cobalt hexafluorozirconate (R-3) was studied in PBEsol+SOC (remark: doubtful: the run may have ended in a false, metastable or unconverged electronic or spin state), where its largest atomic spin magnetic moment equals 2.697 μ_B and its maximum magnitude of the site-projected orbital moment equals 0.349 μ_B.
FeMnNb₄Ta₄ (Cmmm) (uniaxial [010] strain of +1.6%) was studied in DFT (PBEsol), where its mean density of states in a window of roughly ±0.2 eV centred on EF equals 0.761 states/eV per atom and its uniaxial tensile stress (negative in compression) equals 4.045 GPa.
Within PET-OMAD-S (machine-learned potential), Ir₃Na₃S₅Se (Cm) is found to have an E_f of -0.71 eV per atom.
Within HSE06+D3, AsH₂O₆PZr (P3m1) is found to have a maximum phonon frequency at Γ (simulation cell) of 2533 cm⁻¹.